- non-crystalline In-Zn oxide of metal composition In:Zn = 1:3, Zn atom (bonded to 5 O; 3.01 Å from the defect) at interstitial H (charge -1; as H on metal; nearest metals Zn at 1.7 Å, Zn at 1.8 Å, Zn at 2.5 Å, Zn at 2.6 Å and Zn at 3.0 Å): r²SCAN (remark: not checked against measurements; a learned potential made the glass; usually not the lowest form at this charge; includes a lasting rearrangement of the glass; without the cell's charged background, about 0.2 eV higher per unit of positive charge; with the core hole its sign may differ) ΔEB(Zn 1s, initial state) with respect to the pristine-film Zn average -0.17 eV, initial-state contribution to the Zn 1s binding energy shift, referenced to the same atom with no defect present 0.05 eV
- amorphous oxide with a metal composition of In:Ga:Zn = 1:2:1, Zn atom (bonded to 4 O and 1 H; to 5 O without the defect; 1.92 Å from the defect) at an O vacancy holding one H (charge -1; as H on metal; the missing O was bonded to 1 In and 2 Ga; nearest metals In at 1.6 Å, Ga at 1.7 Å, Ga at 2.0 Å, Zn at 3.4 Å and In at 3.8 Å): r²SCAN (remark: not checked against measurements; a learned potential made the glass; metals trap two of the electrons, and in HSE06 such forms are almost never as stable as charge +1; without the cell's charged background, about 0.2 eV higher per unit of positive charge; with the core hole its sign may differ) ΔEB(Zn 1s, initial state) with respect to the pristine-film Zn average 0.25 eV, initial-state contribution to the Zn 1s binding energy shift, referenced to the same atom with no defect present 0.12 eV
- non-crystalline In-Zn oxide of metal composition In:Zn = 1:1, Zn atom (bonded to 4 O; 3.38 Å from the defect) at an O vacancy (charge +2; the missing O was bonded to 1 In and 3 Zn; nearest metals Zn at 2.0 Å, Zn at 2.2 Å, Zn at 2.5 Å, In at 2.6 Å and Zn at 3.4 Å): r²SCAN (remark: not checked against measurements; a learned potential made the glass; without the cell's charged background, about 0.2 eV higher per unit of positive charge; with the core hole its sign may differ) ΔEB(Zn 1s, initial state) with respect to the pristine-film Zn average 0.16 eV, initial-state contribution to the Zn 1s binding energy shift, referenced to the same atom with no defect present -0.05 eV
- amorphous In-Ga-Zn oxide (In:Ga:Zn = 1:1:2), Zn atom (bonded to 4 O; 3.58 Å from the defect) at an O vacancy (charge +2; the missing O was bonded to 1 In and 3 Zn; nearest metals Zn at 2.0 Å, Zn at 2.0 Å, Zn at 2.3 Å, In at 2.4 Å and In at 3.3 Å): r²SCAN (remark: not checked against measurements; a learned potential made the glass; includes a lasting rearrangement of the glass; without the cell's charged background, about 0.2 eV higher per unit of positive charge; with the core hole its sign may differ) ΔEB(Zn 1s, initial state) with respect to the pristine-film Zn average -0.04 eV, initial-state contribution to the Zn 1s binding energy shift, referenced to the same atom with no defect present 0.26 eV
- amorphous In-Ga-Zn oxide (In:Ga:Zn = 1:1:4), Zn atom (bonded to 4 O; 3.50 Å from the defect) at interstitial H (charge -1; as H on metal; nearest metals Zn at 1.7 Å, Zn at 1.7 Å, In at 2.8 Å, Ga at 3.0 Å and Zn at 3.4 Å): r²SCAN (remark: not checked against measurements; a learned potential made the glass; usually not the lowest form at this charge; without the cell's charged background, about 0.2 eV higher per unit of positive charge; with the core hole its sign may differ) ΔEB(Zn 1s, initial state) with respect to the pristine-film Zn average -0.43 eV, initial-state contribution to the Zn 1s binding energy shift, referenced to the same atom with no defect present -0.01 eV
- low-density non-crystalline InGaZnO4 (mass density 5.24 g/cm³), Zn atom (bonded to 3 O; to 4 O without the defect; 2.92 Å from the defect) at an O vacancy (charge 0; the missing O was bonded to 1 In and 2 Zn; nearest metals In at 1.7 Å, Zn at 1.7 Å, Zn at 2.9 Å, Ga at 3.1 Å and Ga at 3.3 Å): r²SCAN (remark: not checked against measurements; a learned potential made the glass; with the core hole its sign may differ) ΔEB(Zn 1s, initial state) with respect to the pristine-film Zn average 1.05 eV, initial-state contribution to the Zn 1s binding energy shift, referenced to the same atom with no defect present 1.26 eV
- non-crystalline In-Zn oxide of metal composition In:Zn = 1:5, Zn atom (bonded to 4 O; 2.39 Å from the defect) at interstitial H (charge -1; as a hydroxyl; nearest metals In at 2.3 Å, Zn at 2.4 Å, Zn at 2.5 Å, Zn at 2.5 Å and Zn at 2.6 Å): r²SCAN (remark: not checked against measurements; a learned potential made the glass; metals trap two of the electrons, and in HSE06 such forms are almost never as stable as charge +1; without the cell's charged background, about 0.2 eV higher per unit of positive charge; with the core hole its sign may differ) ΔEB(Zn 1s, initial state) with respect to the pristine-film Zn average 0.06 eV, initial-state contribution to the Zn 1s binding energy shift, referenced to the same atom with no defect present -0.01 eV
- amorphous oxide with a metal composition of In:Ga:Zn = 1:3:2, Zn atom (bonded to 4 O; 3.43 Å from the defect) at an O vacancy (charge +2; the missing O was bonded to 1 In, 1 Ga and 1 Zn; nearest metals In at 2.4 Å, Zn at 2.4 Å, Ga at 3.2 Å, Ga at 3.3 Å and In at 3.4 Å): r²SCAN (remark: not checked against measurements; a learned potential made the glass; includes a lasting rearrangement of the glass; without the cell's charged background, about 0.2 eV higher per unit of positive charge; with the core hole its sign may differ) ΔEB(Zn 1s, initial state) with respect to the pristine-film Zn average 0.26 eV, initial-state contribution to the Zn 1s binding energy shift, referenced to the same atom with no defect present 0.45 eV
- amorphous In-Zn oxide (In:Zn = 1:2), Zn atom (bonded to 4 O; 3.53 Å from the defect) at an O vacancy (charge 0; the missing O was bonded to 2 In and 2 Zn; nearest metals In at 2.0 Å, Zn at 2.0 Å, Zn at 2.1 Å, In at 2.4 Å and Zn at 3.4 Å): r²SCAN (remark: not checked against measurements; a learned potential made the glass; it may ionize in a larger cell; with the core hole its sign may differ) ΔEB(Zn 1s, initial state) with respect to the pristine-film Zn average 0.01 eV, initial-state contribution to the Zn 1s binding energy shift, referenced to the same atom with no defect present -0.04 eV
- non-crystalline Ga-Zn oxide of metal composition Ga:Zn = 1:2, Zn atom (bonded to 5 O; 2.71 Å from the defect) at interstitial H (charge -1; as a hydroxyl; nearest metals Zn at 2.4 Å, Ga at 2.4 Å, Zn at 2.4 Å, Zn at 2.7 Å and Zn at 2.7 Å): r²SCAN (remark: not checked against measurements; a learned potential made the glass; metals trap two of the electrons, and in HSE06 such forms are almost never as stable as charge +1; without the cell's charged background, about 0.2 eV higher per unit of positive charge; with the core hole its sign may differ) ΔEB(Zn 1s, initial state) with respect to the pristine-film Zn average -0.10 eV, initial-state contribution to the Zn 1s binding energy shift, referenced to the same atom with no defect present -0.10 eV
- amorphous oxide with a metal composition of In:Ga:Zn = 2:2:1, Zn atom (neighbours O at 1.93, 1.96, 1.99 and 2.08 Å; nearest metal Ga at 2.87 Å; 2.43 Å from the defect) at interstitial H (charge +1; as a hydroxyl; nearest metals Zn at 2.4 Å, In at 2.6 Å, In at 2.7 Å, Zn at 2.8 Å and Ga at 2.9 Å): r²SCAN (remark: not checked against measurements; a learned potential made the glass; without the cell's charged background, about 0.2 eV higher per unit of positive charge; with the core hole its sign may differ) ΔEB(Zn 1s, initial state) with respect to the pristine-film Zn average 0.17 eV, initial-state contribution to the Zn 1s binding energy shift, referenced to the same atom with no defect present 0.35 eV
- amorphous oxide with a metal composition of In:Ga:Zn = 5:1:6, Zn atom (bonded to 4 O; 3.81 Å from the defect) at an O vacancy (charge +2; the missing O was bonded to 4 In; nearest metals In at 1.7 Å, In at 2.1 Å, In at 2.3 Å, In at 2.5 Å and Zn at 3.2 Å): r²SCAN (remark: not checked against measurements; a learned potential made the glass; includes a lasting rearrangement of the glass; without the cell's charged background, about 0.2 eV higher per unit of positive charge; with the core hole its sign may differ) ΔEB(Zn 1s, initial state) with respect to the pristine-film Zn average 0.08 eV, initial-state contribution to the Zn 1s binding energy shift, referenced to the same atom with no defect present 0.11 eV
- amorphous oxide with a metal composition of In:Ga:Zn = 2:1:2, Zn atom (bonded to 4 O; 3.20 Å from the defect) at interstitial H (charge +1; as a hydroxyl; nearest metals Zn at 2.5 Å, Zn at 2.6 Å, In at 2.8 Å, Zn at 2.9 Å and Zn at 3.0 Å): r²SCAN (remark: not checked against measurements; a learned potential made the glass; without the cell's charged background, about 0.2 eV higher per unit of positive charge; with the core hole its sign may differ) ΔEB(Zn 1s, initial state) with respect to the pristine-film Zn average 0.41 eV, initial-state contribution to the Zn 1s binding energy shift, referenced to the same atom with no defect present -0.02 eV
- amorphous oxide with a metal composition of In:Ga:Zn = 3:1:2, Zn atom (bonded to 5 O; 3.96 Å from the defect) at interstitial H (charge +1; as a hydroxyl; nearest metals In at 2.6 Å, In at 2.7 Å, In at 2.8 Å, Ga at 2.8 Å and In at 2.9 Å): r²SCAN (remark: not checked against measurements; a learned potential made the glass; without the cell's charged background, about 0.2 eV higher per unit of positive charge; with the core hole its sign may differ) ΔEB(Zn 1s, initial state) with respect to the pristine-film Zn average -0.02 eV, initial-state contribution to the Zn 1s binding energy shift, referenced to the same atom with no defect present 0.06 eV
- amorphous Ga-Zn oxide (Ga:Zn = 5:1), Zn atom (bonded to 3 O and 2 H; to 4 O without the defect; 1.79 Å from the defect) at an O vacancy holding two H (charge 0; as two H on metals; the missing O was bonded to 2 Ga and 2 Zn; nearest metals Zn at 1.8 Å, Ga at 2.0 Å, Ga at 2.1 Å, Zn at 2.3 Å and Ga at 3.3 Å): r²SCAN (remark: not checked against measurements; a learned potential made the glass; with the core hole its sign may differ) ΔEB(Zn 1s, initial state) with respect to the pristine-film Zn average 0.20 eV, initial-state contribution to the Zn 1s binding energy shift, referenced to the same atom with no defect present 0.51 eV
- non-crystalline Ga-Zn oxide of metal composition Ga:Zn = 1:1, Zn atom (bonded to 4 O; 3.78 Å from the defect) at interstitial H (charge -1; as H on metal; nearest metals Zn at 1.7 Å, Zn at 1.8 Å, Ga at 2.5 Å, Zn at 3.1 Å and Ga at 3.3 Å): r²SCAN (remark: not checked against measurements; a learned potential made the glass; usually not the lowest form at this charge; without the cell's charged background, about 0.2 eV higher per unit of positive charge; with the core hole its sign may differ) ΔEB(Zn 1s, initial state) with respect to the pristine-film Zn average 0.16 eV, initial-state contribution to the Zn 1s binding energy shift, referenced to the same atom with no defect present -0.01 eV